{"compound": "ordered K₀.₅Na₀.₅Sr₀.₅Ca₀.₅Br₃", "space_group": "No. 146", "method": "DFT-PBEsol", "m_e* [m_0]": 0.35}
{"compound": "InAl4AsSb4", "space_group": "R3m", "method": "r²SCAN+D3(BJ)-ATM", "m_e* [m_0]": 0.11}